Calculated properties

crystal	space group	system	functional	remark	orientationally averaged effective hole mass (harmonic average) [m_0]
Sr2ScBiO6	R-3	-	hybrid DFT (HSE06)	doubtful	1.148
Cd2SiGePAs3	P1	-	MS0	-	0.159
Cd2Hg2BeS5	Imm2	-	r2SCAN-L	-	0.291
CdK4P2	R-3m	on the lattice of K4CdAs2	DFT-PBEsol	-	2.246